r2SCAN predicts that Ta2Fe3Co in P63/mmc has a total magnetic moment per atom of 1.4 Bohr magnetons per atom. BEEF-vdW predicts that K3LiIrO4 in C2/c has a maximum local spin moment of 1.647 μB.